{"formula": "non-crystalline Al₂O₃ with 7.2 surface OH groups per square nanometer", "case": "reaction O-H* + InMe3 → O-InMe2* + CH4 (InMe3 = trimethylindium) at a full inhibitor layer of (dimethylamino)trimethylsilane (bound by SiMe3(NMe2) + H* → SiC3H9* + C2H7N; 2.7 per nm²), 1.11 nm² supercell, gas pressure 10 Pa", "xc": "transition-state theory on rev-vdW-DF2//r2SCAN+rVV10", "remark": "not checked against measurements; from a constrained structure, not a true saddle; one patch of a glass that a learned potential made; the slab has a lower form; with estimated vibrations", "Arrhenius activation energy referenced to the adsorbed state at 250 °C [eV]": 1.13, "lg(k/s⁻¹) for the reaction starting from the adsorbed state, 250 °C": 0.5, "log10(k_−1/s⁻¹) for the reverse step at 250 °C": -9.6, "log10 of the probability of reaction per gas-surface collision at 250 °C": -11.1}
{"formula": "clean TiN(100)", "case": "reaction MoO2Cl2 → MoO2Cl2* (between the inhibitors) at a full inhibitor layer of p-toluidine (bound by toluidine → C7H8N* + ½ H2; 5.6 per nm²), less one molecule per cell,, 1.78 nm² supercell, gas pressure 10 Pa", "xc": "transition-state theory on r2SCAN+rVV10", "remark": "not checked against measurements; from a constrained structure, not a true saddle; the top may be a constrained point on the way into the layer; with estimated vibrations", "Arrhenius activation energy referenced to the adsorbed state at 400 °C [eV]": 1.41, "log10 of the pre-exponential factor for the reaction from the adsorbed state in s⁻¹ at 400 °C": 10.9, "lg(k/s⁻¹) for the reaction starting from the adsorbed state, 400 °C": 0.4, "log10(k_−1/s⁻¹) for the reverse step at 400 °C": -14.5, "log10 of the probability of reaction per gas-surface collision at 400 °C": -12.8}
{"formula": "clean molybdenum (110) surface", "case": "reaction [C6H5N]H* + Ta(NtBu)(NMe2)3 → [C6H5N]Ta(NtBu)(NMe2)2* + HNMe2 (Ta(NtBu)(NMe2)3 = (tert-butylimido)tris(dimethylamido)tantalum) at a full inhibitor layer of aniline (bound by aniline → C6H6N* + ½ H2; 2.6 per nm²), 1.54 nm² supercell, gas pressure 10 Pa", "xc": "transition-state theory on rev-vdW-DF2//r2SCAN+rVV10", "remark": "not checked against measurements; with estimated vibrations", "Arrhenius activation energy referenced to the adsorbed state at 250 °C [eV]": 1.41, "lg(k/s⁻¹) for the reaction starting from the adsorbed state, 250 °C": -3.9, "log10(k_−1/s⁻¹) for the reverse step at 250 °C": 5.1, "log10 of the probability of reaction per gas-surface collision at 250 °C": -16.9}
{"formula": "non-crystalline HfO₂ with 6.7 surface OH groups per square nanometer", "case": "reaction O-H* + B2H6 → O-B2H5* + H2, 1.19 nm² supercell, gas pressure 10 Pa", "xc": "transition-state theory on rev-vdW-DF2//r2SCAN+rVV10", "remark": "this method missed its lab check on sticking probabilities; a lower path may exist; one patch of a glass that a learned potential made; other bonds change too", "Arrhenius activation energy referenced to the adsorbed state at 250 °C [eV]": 0.55, "lg(k/s⁻¹) for the reaction starting from the adsorbed state, 250 °C": 5.5, "log10(k_−1/s⁻¹) for the reverse step at 250 °C": 1.9, "log10 of the probability of reaction per gas-surface collision at 250 °C": -6.1}
{"formula": "clean platinum (111) surface", "case": "reaction MoO2Cl2 → MoO2Cl* + Cl* at a full inhibitor layer of trimethoxy(propyl)silane (bound by Si(nPr)(OMe)3 → SiC6H15O3* + ½ H2; 1.8 per nm²), 1.67 nm² supercell, gas pressure 10 Pa", "xc": "transition-state theory on rev-vdW-DF2//r2SCAN+rVV10", "remark": "not checked against measurements; from a constrained structure, not a true saddle; the top may be a constrained point on the way into the layer; with estimated vibrations", "Arrhenius activation energy referenced to the adsorbed state at 400 °C [eV]": 0.23, "log10 of the gross forward rate per site in s⁻¹ at 400 °C, not corrected for the reverse reaction": 0.8}
{"formula": "amorphous SiO2 with 4.1 OH per nm², carrying the product of O-H* + Ru(cymene)(chd) → O-Ru(cymene)(chd·H)*", "case": "reaction Ru(cymene)(chd·H)* + H2 → RuH(cymene)(chd·H)* + H* (with that H on an atom that held the fragment), 1.45 nm² cell, gas at 10 Pa", "xc": "transition-state theory on r2SCAN+rVV10", "remark": "not checked against measurements; a lower path may exist; one patch of a glass that a learned potential made; the precursor's own reaction is doubtful; the slab has a lower form", "Arrhenius activation energy referenced to the adsorbed state at 250 °C [eV]": 1.12, "log10 of the pre-exponential factor for the reaction from the adsorbed state in s⁻¹ at 250 °C": 9.8, "lg(k/s⁻¹) for the reaction starting from the adsorbed state, 250 °C": -1.0, "log10 of the gross forward rate per site in s⁻¹ at 250 °C, not corrected for the reverse reaction": -7.3}
{"formula": "ruthenium (0001) surface with an ordered (2×2) oxygen adlayer in hcp hollows at 1/4 monolayer coverage", "case": "reaction Ru(EtCp)2 → C14H17Ru* + H* (by C-H scission, on the surface's metal atoms; Ru(EtCp)2 = bis(ethylcyclopentadienyl)ruthenium) at a full inhibitor layer of butanethiol (bound by BuSH → C4H9S* + ½ H2; 5.7 per nm²), less one molecule per cell,, 1.76 nm² supercell, gas pressure 10 Pa", "xc": "transition-state theory on rev-vdW-DF2//r2SCAN+rVV10", "remark": "not checked against measurements; an unconfirmed saddle; the reference layer relaxed to a lower form; with estimated vibrations", "Arrhenius activation energy referenced to the adsorbed state at 250 °C [eV]": 1.75, "lg(k/s⁻¹) for the reaction starting from the adsorbed state, 250 °C": -2.8, "log10 of the probability of reaction per gas-surface collision at 250 °C": -17.0}
{"formula": "clean tungsten (110) surface", "case": "reaction [C2H6N]* + AlMe3 → Me* + [C2H6N]AlMe2 (AlMe3 = trimethylaluminium) at a full inhibitor layer of bis(dimethylamino)dimethylsilane (bound by SiMe2(NMe2)2 → SiC4H12N* + C2H6N*; 1.3 per nm²), 1.48 nm² supercell, gas pressure 10 Pa", "xc": "transition-state theory on r2SCAN+rVV10", "remark": "not checked against measurements; from a constrained structure, not a true saddle; the top may be a constrained point on the way into the layer; with estimated vibrations", "Arrhenius activation energy referenced to the adsorbed state at 250 °C [eV]": 0.33, "log10 of the pre-exponential factor for the reaction from the adsorbed state in s⁻¹ at 250 °C": 9.7, "lg(k/s⁻¹) for the reaction starting from the adsorbed state, 250 °C": 6.6, "log10 of the probability of reaction per gas-surface collision at 250 °C": -5.0}
{"formula": "hydroxylated wurtzite ZnO(0001), with 5.6 bridging OH per nm²", "case": "reaction [C4H9S]* + HfCl4 → Cl* + [C4H9S]HfCl3* at a full inhibitor layer of butanethiol (bound by BuSH + OH* → C4H9S* + H2O; 5.5 per nm²), 1.44 nm² cell, gas at 10 Pa", "xc": "transition-state theory on HSE06-D3(BJ)//r2SCAN+rVV10", "remark": "not checked against measurements; from a constrained structure, not a true saddle; the polar slab has an unscreened field; the top may be a constrained point on the way into the layer; the top of the way in, as none of the reaction's own was located; with estimated vibrations", "Arrhenius activation energy referenced to the adsorbed state at 250 °C [eV]": 2.12, "lg(k/s⁻¹) for the reaction starting from the adsorbed state, 250 °C": -8.8, "log10 of the gross forward rate per site in s⁻¹ at 250 °C, not corrected for the reverse reaction": -18.4}
{"formula": "disordered RuO2 layer on Ru(0001), with 3.8 OH per nm² (a model of ruthenium's native oxide), carrying the product of O-H* + MoF6 → O-MoF5* + HF", "case": "reaction MoF5* + H2 → MoHF4* + HF, 1.57 nm² supercell, gas pressure 10 Pa", "xc": "transition-state theory on optB88-vdW//r2SCAN+rVV10", "remark": "not checked against measurements; its electronic state is in doubt; one patch of a glass that a learned potential made; the precursor's own reaction is doubtful", "Arrhenius activation energy referenced to the adsorbed state at 250 °C [eV]": 1.30, "lg(k/s⁻¹) for the reaction starting from the adsorbed state, 250 °C": -1.4, "log10 of the probability of reaction per gas-surface collision at 250 °C": -14.6}
{"formula": "a-Si₃N₄ surface bearing 4.3 NH₂ groups and 4.3 NH groups per nm²", "case": "reaction [C5H7O2]* + Mo(C6H6)2 → [C5H7O2]Mo(C6H6)* + C6H6 at a full inhibitor layer of acetylacetone (enol) (bound by Hacac + NH2* → C5H7O2* + NH3; 3.4 per nm²), 1.16 nm² supercell, gas pressure 10 Pa", "xc": "transition-state theory on r2SCAN+rVV10", "remark": "not checked against measurements; from a constrained structure, not a true saddle; its edge-sharing tetrahedra may be unusually reactive; one patch of a glass that a learned potential made; the slab has a lower form; the top may be a constrained point on the way into the layer; with estimated vibrations", "Arrhenius activation energy referenced to the adsorbed state at 250 °C [eV]": 1.70, "log10 of the pre-exponential factor for the reaction from the adsorbed state in s⁻¹ at 250 °C": 12.2, "lg(k/s⁻¹) for the reaction starting from the adsorbed state, 250 °C": -4.1}
{"formula": "hydroxylated monoclinic ZrO2(-111), with 4.5 bridging OH per nm², carrying the product of O-H* + Ru(PhEt)(Et-chd) → O-Ru(PhEt)(Et-chd·H)*", "case": "reaction Ru(PhEt)(Et-chd·H)* + H2 → RuH(PhEt)* + Et-chd·H2, 1.33 nm² cell, gas at 10 Pa", "xc": "transition-state theory on r2SCAN+rVV10", "remark": "not checked against measurements; a lower path may exist; its electronic state is in doubt; the saddle may be that of another motion; with estimated vibrations", "Arrhenius activation energy referenced to the adsorbed state at 250 °C [eV]": 1.46, "log10 of the pre-exponential factor for the reaction from the adsorbed state in s⁻¹ at 250 °C": 13.9, "lg(k/s⁻¹) for the reaction starting from the adsorbed state, 250 °C": -0.1, "log10(k_−1/s⁻¹) for the reverse step at 250 °C": -1.9, "log10 of the probability of reaction per gas-surface collision at 250 °C": -12.5}
{"formula": "Si₀.₅Ge₀.₅(100)-(2×1) with the dangling bond of each dimer atom saturated by one Cl", "case": "reaction Cl* + Si3H8 → H* + SiH(SiH3)2Cl, 1.22 nm² supercell, gas pressure 10 Pa", "xc": "transition-state theory on rev-vdW-DF2//r2SCAN+rVV10", "remark": "this method missed its lab check on sticking probabilities; one random arrangement of the alloy", "Arrhenius activation energy referenced to the adsorbed state at 250 °C [eV]": 1.33, "lg(k/s⁻¹) for the reaction starting from the adsorbed state, 250 °C": -2.0, "log10(k_−1/s⁻¹) for the reverse step at 250 °C": -3.4, "log10 of the probability of reaction per gas-surface collision at 250 °C": -16.1}
{"formula": "clean copper (111) surface", "case": "reaction Ru(C6H6)(chd) → C12H13Ru* + H* (by C-H scission; Ru(C6H6)(chd) = (benzene)(1,3-cyclohexadiene)ruthenium) at a full inhibitor layer of aniline (bound by aniline → C6H6N* + ½ H2; 5.4 per nm²), 1.48 nm² supercell, gas pressure 10 Pa", "xc": "transition-state theory on r2SCAN+rVV10", "remark": "not checked against measurements; a surface atom is drawn up, over an unknown barrier; from a constrained structure, not a true saddle; with estimated vibrations", "Arrhenius activation energy referenced to the adsorbed state at 250 °C [eV]": 3.31, "log10 of the pre-exponential factor for the reaction from the adsorbed state in s⁻¹ at 250 °C": 13.5, "lg(k/s⁻¹) for the reaction starting from the adsorbed state, 250 °C": -18.4, "log10 of the probability of reaction per gas-surface collision at 250 °C": -32.8}
{"formula": "Si(100)-(2×1), with one OH and one H on each dimer, and every OH on the same side of the row", "case": "reaction Si-H* + MoCl5 → Si-Cl* + MoHCl4 at a full inhibitor layer of (dimethylamino)trimethylsilane (bound by SiMe3(NMe2) + H* → SiC3H9* + C2H7N; 3.4 per nm²), less one molecule per cell,, 1.18 nm² cell, gas at 10 Pa", "xc": "transition-state theory on r2SCAN+rVV10", "remark": "not checked against measurements; an electron may have moved between the precursor and the surface; an unconfirmed saddle; with estimated vibrations", "Arrhenius activation energy referenced to the adsorbed state at 400 °C [eV]": 1.45, "log10 of the pre-exponential factor for the reaction from the adsorbed state in s⁻¹ at 400 °C": 12.3, "lg(k/s⁻¹) for the reaction starting from the adsorbed state, 400 °C": 1.5}
{"formula": "non-crystalline Ta₂O₅ with 4.7 surface OH groups per square nanometer", "case": "reaction C2H5O* + H2O → EtOH + OH* at a full inhibitor layer of ethanol (bound by EtOH + OH* → C2H5O* + H2O; 4.7 per nm²), 1.27 nm² supercell, gas pressure 10 Pa", "xc": "transition-state theory on r2SCAN+rVV10", "remark": "this method missed its lab check on layers' densities and losses; one patch of a glass that a learned potential made; the slab has a lower form", "Arrhenius activation energy referenced to the adsorbed state at 250 °C [eV]": 0.57, "log10 of the pre-exponential factor for the reaction from the adsorbed state in s⁻¹ at 250 °C": 12.6, "lg(k/s⁻¹) for the reaction starting from the adsorbed state, 250 °C": 7.1, "log10(k_−1/s⁻¹) for the reverse step at 250 °C": 11.0, "−k_B d ln k_des/d(1/T) of the gaseous product at 250 °C [eV]": 0.54, "log10(A_des / s⁻¹) for the gaseous product at 250 °C": 17.7}
{"formula": "bare (001) face of TiSi₂ in the C54 structure (Strukturbericht notation)", "case": "reaction [C2H5O]* + Hf(NMe2)4 → NMe2* + [C2H5O]Hf(NMe2)3 (Hf(NMe2)4 = tetrakis(dimethylamido)hafnium) at a full inhibitor layer of ethanol (bound by EtOH → C2H5O* + H*; 5.1 per nm²), 1.57 nm² supercell, gas pressure 10 Pa", "xc": "transition-state theory on r2SCAN+rVV10", "remark": "not checked against measurements; a surface atom is drawn up, over an unknown barrier; from a constrained structure, not a true saddle; includes a rearrangement of the surface; the slab has a lower form; the top may be a constrained point on the way into the layer; with estimated vibrations", "Arrhenius activation energy referenced to the adsorbed state at 250 °C [eV]": 0.94, "log10 of the pre-exponential factor for the reaction from the adsorbed state in s⁻¹ at 250 °C": 8.1, "lg(k/s⁻¹) for the reaction starting from the adsorbed state, 250 °C": -1.0, "log10 of the probability of reaction per gas-surface collision at 250 °C": -15.2}
{"formula": "copper native-oxide model Cu₂O(100) (5.6 bridging OH nm⁻²) with the O-MoOF₃* formed by O-H* + MoOF₄ → O-MoOF₃* + HF", "case": "reaction MoOF3* + H2 → MoHOF2* + HF, 1.43 nm² supercell, gas pressure 10 Pa", "xc": "transition-state theory on rev-vdW-DF2//r2SCAN+rVV10", "remark": "not checked against measurements; the precursor's own reaction is doubtful", "Arrhenius activation energy referenced to the adsorbed state at 250 °C [eV]": 1.07, "lg(k/s⁻¹) for the reaction starting from the adsorbed state, 250 °C": -0.2, "log10(k_−1/s⁻¹) for the reverse step at 250 °C": 11.6, "−k_B d ln k_des/d(1/T) of the gaseous product at 250 °C [eV]": 0.38, "log10 k_des (k_des in s⁻¹) for the gaseous product at 250 °C": 11.6, "log10 of the probability of reaction per gas-surface collision at 250 °C": -13.3}